DFT results

Within transition-state theory on r2SCAN+rVV10, the reaction BuSH → SBu* + H* (by S-H scission; BuSH = butanethiol) on NiAl (110), bare (10 Pa gas pressure, 0.92 nm² cell) (remark: this method missed its lab check on sticking probabilities; an unconfirmed saddle; assumes that the H is carried off; with estimated vibrations) is found to have a log10 of the net rate per site in s⁻¹, ignoring competing reactions (150 °C) of 4.4, a log10 of the net rate per site in s⁻¹, ignoring competing reactions (250 °C) of 4.4, a log10 of the net rate per site in s⁻¹, ignoring competing reactions (350 °C) of 4.2 and a log10 of the net rate per site in s⁻¹, ignoring competing reactions (450 °C) of 3.9.
The reaction N-H* + RuCp2 → N-Ru(C5H5)* + CpH (RuCp2 = bis(cyclopentadienyl)ruthenium) on α-cristobalite SiO2(101) with 4.9 NH2 per nm² (1.63 nm² cell, gas at 10 Pa) was studied in transition-state theory on optB88-vdW//r2SCAN+rVV10 (remark: r2SCAN+rVV10 missed its lab check on sticking probabilities; a higher saddle may lie on the way; the slab has a lower form; the surface is metastable, as it has a lower form), where its log10 of the net rate per site in s⁻¹, ignoring competing reactions (150 °C) equals -18.5, its log10 of the net rate per site in s⁻¹, ignoring competing reactions (250 °C) equals -14.4, its log10 of the net rate per site in s⁻¹, ignoring competing reactions (350 °C) equals -11.9 and its log10 of the net rate per site in s⁻¹, ignoring competing reactions (450 °C) equals -10.2.
Within transition-state theory on HSE06-D3(BJ)//r2SCAN+rVV10, the reaction [C4H9S]* + ZrCp(NMe2)3 → NMe2* + [C4H9S]Zr(C5H5)(NMe2)2 (ZrCp(NMe2)3 = (cyclopentadienyl)tris(dimethylamido)zirconium) at a full inhibitor layer of butanethiol (bound by BuSH + OH* → C4H9S* + H2O; 3.3 per nm²) on amorphous HfO2 with 6.7 OH per nm² (1.19 nm² cell, gas at 10 Pa) (remark: not checked against measurements; from a constrained structure, not a true saddle; one patch of a glass that a learned potential made; with estimated vibrations) is found to have a log10 of the net rate per site in s⁻¹, ignoring competing reactions (150 °C) of -13.0, a log10 of the net rate per site in s⁻¹, ignoring competing reactions (250 °C) of -11.6 and a log10 of the net rate per site in s⁻¹, ignoring competing reactions (350 °C) of -10.6.
The reaction Mo(PhEt)(PhEt·H)* + H2 → MoH(PhEt)* + PhEt·H2 on β-Si3N4(0001) with 6.0 OH and 6.0 NH per nm², carrying the product of O-H* + Mo(PhEt)2 → O-Mo(PhEt)(PhEt·H)* (1.50 nm² cell, gas at 10 Pa) was studied in transition-state theory on ωB97M-V//r2SCAN+rVV10 (remark: not checked against measurements; a higher saddle may lie on the way; a lower path may exist; the reference surface relaxed to a lower form; the slab has a lower form; the surface rearranged as it relaxed; with estimated vibrations), where its log10 of the net rate per site in s⁻¹, ignoring competing reactions (150 °C) equals -12.3, its log10 of the net rate per site in s⁻¹, ignoring competing reactions (250 °C) equals -9.3, its log10 of the net rate per site in s⁻¹, ignoring competing reactions (350 °C) equals -7.3 and its log10 of the net rate per site in s⁻¹, ignoring competing reactions (450 °C) equals -5.8.
Within transition-state theory on rev-vdW-DF2//r2SCAN+rVV10, the reaction Ru(tmm)(CO)3 → C7H5O3Ru* + H* (by C-H scission; Ru(tmm)(CO)3 = tricarbonyl(trimethylenemethane)ruthenium) at a full inhibitor layer of (dimethylamino)dimethyl(octyl)silane (bound by SiMe2(nOct)(NMe2) → SiC12H28N* + ½ H2; 1.9 per nm²) on clean Ru(0001) (10 Pa gas pressure, 1.57 nm² cell) (remark: not checked against measurements; an unconfirmed saddle; assumes that the H is carried off; no path to this product was searched; with estimated vibrations) is found to have a log10 of the net rate per site in s⁻¹, ignoring competing reactions (150 °C) of -2.3, a log10 of the net rate per site in s⁻¹, ignoring competing reactions (250 °C) of -2.1 and a log10 of the net rate per site in s⁻¹, ignoring competing reactions (350 °C) of -1.9.
Within transition-state theory on r2SCAN+rVV10, the reaction ZrCl4 → ZrCl3* + Cl* at a full inhibitor layer of aniline (bound by aniline → C6H6N* + ½ H2; 4.5 per nm²) on bare TiN(100) (1.78 nm² cell, gas at 10 Pa) (remark: not checked against measurements; from a constrained structure, not a true saddle; other bonds change too; the inhibitors move aside, over an unknown barrier; the product can fall back, so it assumes a further step that takes 1 s; the top may be a constrained point on the way into the layer; with estimated vibrations) is found to have a log10 of the net rate per site in s⁻¹, ignoring competing reactions (150 °C) of -15.4, a log10 of the net rate per site in s⁻¹, ignoring competing reactions (250 °C) of -13.2 and a log10 of the net rate per site in s⁻¹, ignoring competing reactions (350 °C) of -13.1.
The reaction Ru(chd)(CO)2* + H2 → RuH(CO)2(chd·H)* (and then RuC8H10O2 leaves to the gas) on amorphous Al2O3 with 7.2 OH per nm², carrying the product of Ru(chd)(CO)3 → Ru(chd)(CO)2* + CO (1.11 nm² cell, gas at 10 Pa) was studied in transition-state theory on r2SCAN+rVV10 (remark: not checked against measurements; an upper limit; one patch of a glass that a learned potential made; the path runs on past a lower product; the saddle covers only part of the step; the saddle may be that of another motion; the slab has a lower form; with estimated vibrations), where its log10 of the net rate per site in s⁻¹, ignoring competing reactions (150 °C) equals -9.9, its log10 of the net rate per site in s⁻¹, ignoring competing reactions (250 °C) equals -6.5, its log10 of the net rate per site in s⁻¹, ignoring competing reactions (350 °C) equals -4.2 and its log10 of the net rate per site in s⁻¹, ignoring competing reactions (450 °C) equals -2.6.
Within transition-state theory on optB88-vdW//r2SCAN+rVV10, the reaction Hf(NMe2)4 → Hf(NMe2)3* + NMe2* (Hf(NMe2)4 = tetrakis(dimethylamido)hafnium) at a full inhibitor layer of butanethiol (bound by BuSH → C4H9S* + H*; 3.6 per nm²) on bare CoSi2(111) slab with a Si-Co-Si top trilayer (10 Pa gas pressure, 1.10 nm² cell) (remark: not checked against measurements; a surface atom is drawn up, over an unknown barrier; from a constrained structure, not a true saddle; the final products' energy is unknown; with estimated vibrations) is found to have a log10 of the net rate per site in s⁻¹, ignoring competing reactions (150 °C) of -59.3, a log10 of the net rate per site in s⁻¹, ignoring competing reactions (250 °C) of -49.5 and a log10 of the net rate per site in s⁻¹, ignoring competing reactions (350 °C) of -42.8.
The reaction O-H* + WF6 → O-WF5* + HF on amorphous-like RuO2 layer on Ru(0001) with 3.8 surface OH per nm² (modelling Ru's native oxide) (10 Pa gas pressure, 1.57 nm² cell) was studied in transition-state theory on rev-vdW-DF2//r2SCAN+rVV10 (remark: this method missed its lab check on sticking probabilities; a lower path may exist; includes a rearrangement of the surface; its electronic state is in doubt; one patch of a glass that a learned potential made; other bonds change too), where its log10 of the net rate per site in s⁻¹, ignoring competing reactions (150 °C) equals -0.8.
The reaction [C8H17S]* + Hf(NMe2)4 → NMe2* + [C8H17S]Hf(NMe2)3 (Hf(NMe2)4 = tetrakis(dimethylamido)hafnium) at a full inhibitor layer of 1-octanethiol (bound by OctSH → C8H17S* + ½ H2; 6.1 per nm²), less one molecule per cell, on clean W(110) (10 Pa gas pressure, 1.48 nm² cell) was studied in transition-state theory on r2SCAN+rVV10 (remark: not checked against measurements; an inhibitor lifts off the surface, over an unknown barrier; from a constrained structure, not a true saddle; the final products' energy is unknown; with estimated vibrations), where its log10 of the net rate per site in s⁻¹, ignoring competing reactions (150 °C) equals -73.6, its log10 of the net rate per site in s⁻¹, ignoring competing reactions (250 °C) equals -60.8 and its log10 of the net rate per site in s⁻¹, ignoring competing reactions (350 °C) equals -52.1.
Within transition-state theory on rev-vdW-DF2//r2SCAN+rVV10, the reaction [C4H9S]* + CoCp2 → C5H5* + [C4H9S]Co(C5H5) (CoCp2 = bis(cyclopentadienyl)cobalt) at a full inhibitor layer of butanethiol (bound by BuSH → C4H9S* + ½ H2; 6.1 per nm²), less one molecule per cell, on clean Co(0001) (10 Pa gas pressure, 1.47 nm² cell) (remark: not checked against measurements; a structure isn't fully relaxed; an inhibitor lifts off the surface, over an unknown barrier; from a constrained structure, not a true saddle; its electronic state is in doubt; the final products' energy is unknown; with estimated vibrations) is found to have a log10 of the net rate per site in s⁻¹, ignoring competing reactions (150 °C) of -29.2, a log10 of the net rate per site in s⁻¹, ignoring competing reactions (250 °C) of -23.9 and a log10 of the net rate per site in s⁻¹, ignoring competing reactions (350 °C) of -20.2.
The reaction SiH3(NSi2H6) → SiH3* + NSi2H6* at a full inhibitor layer of aniline (bound by aniline → C6H6N* + ½ H2; 5.4 per nm²), less one molecule per cell, on clean Cu(111) (10 Pa gas pressure, 1.48 nm² cell) was studied in transition-state theory on r2SCAN+rVV10 (remark: not checked against measurements; includes a rearrangement of the surface; other bonds change too; the inhibitors move aside, over an unknown barrier; the product can fall back, so it assumes a further step that takes 1 s; with estimated vibrations), where its log10 of the net rate per site in s⁻¹, ignoring competing reactions (150 °C) equals -13.5, its log10 of the net rate per site in s⁻¹, ignoring competing reactions (250 °C) equals -13.9 and its log10 of the net rate per site in s⁻¹, ignoring competing reactions (350 °C) equals -14.0.
Within transition-state theory on HSE06-D3(BJ)//r2SCAN+rVV10, the reaction MoOF3* + H2 → MoHOF2* + HF on hydroxylated m-ZrO2(-111) with 4.5 nm⁻² bridging OH, after O-H* + MoOF4 → O-MoOF3* + HF (10 Pa gas pressure, 1.33 nm² cell) (remark: not checked against measurements; includes a rearrangement of the surface; the saddle may be that of another motion) is found to have a log10 of the net rate per site in s⁻¹, ignoring competing reactions (150 °C) of -10.4, a log10 of the net rate per site in s⁻¹, ignoring competing reactions (250 °C) of -7.8, a log10 of the net rate per site in s⁻¹, ignoring competing reactions (350 °C) of -6.1 and a log10 of the net rate per site in s⁻¹, ignoring competing reactions (450 °C) of -4.8.
The reaction Ru(C5H5)(CO)2* + H2 → RuH(C5H5)(CO)2* + H* (with that H on an atom that held the fragment) on a-TiO2, 4.1 OH·nm⁻², with O-Ru(C5H5)(CO)2* from CpRu(CO)2Et (O-H* + RuCpEt(CO)2 → O-Ru(C5H5)(CO)2* + C2H6) (10 Pa gas pressure, 1.46 nm² cell) was studied in transition-state theory on optB88-vdW//r2SCAN+rVV10 (remark: not checked against measurements; a by-product's leaving isn't counted; a product has no bond to the surface, and might desorb; one patch of a glass that a learned potential made; other bonds change too; the product can fall back, so it assumes a further step that takes 1 s), where its log10 of the net rate per site in s⁻¹, ignoring competing reactions (150 °C) equals -11.2, its log10 of the net rate per site in s⁻¹, ignoring competing reactions (250 °C) equals -8.4, its log10 of the net rate per site in s⁻¹, ignoring competing reactions (350 °C) equals -7.6 and its log10 of the net rate per site in s⁻¹, ignoring competing reactions (450 °C) equals -7.9.
The reaction MoO2Br* + H2 → MoHO2* + HBr on amorphous MoO3 with 4.1 OH per nm² (a model of molybdenum's native oxide), carrying the product of O-H* + MoO2Br2 → O-MoO2Br* + HBr (1.46 nm² cell, gas at 10 Pa) was studied in transition-state theory on optB88-vdW//r2SCAN+rVV10 (remark: not checked against measurements; one patch of a glass that a learned potential made; the precursor's own reaction is doubtful), where its log10 of the net rate per site in s⁻¹, ignoring competing reactions (150 °C) equals -12.8, its log10 of the net rate per site in s⁻¹, ignoring competing reactions (250 °C) equals -9.9, its log10 of the net rate per site in s⁻¹, ignoring competing reactions (350 °C) equals -7.9 and its log10 of the net rate per site in s⁻¹, ignoring competing reactions (450 °C) equals -6.5.
The reaction O-H* + Hf(MeCp)2Me(OMe) → O-Hf(MeCp)2Me* + MeOH (Hf(MeCp)2Me(OMe) = methoxo(methyl)bis(methylcyclopentadienyl)hafnium) on Si(100)-(2×1), with one OH and one H on each dimer, and every OH on the same side of the row (1.18 nm² cell, gas at 10 Pa) was studied in transition-state theory on r2SCAN+rVV10 (remark: this method missed its lab check on sticking probabilities), where its log10 of the net rate per site in s⁻¹, ignoring competing reactions (150 °C) equals 1.8, its log10 of the net rate per site in s⁻¹, ignoring competing reactions (250 °C) equals 0.5, its log10 of the net rate per site in s⁻¹, ignoring competing reactions (350 °C) equals -0.3 and its log10 of the net rate per site in s⁻¹, ignoring competing reactions (450 °C) equals -0.9.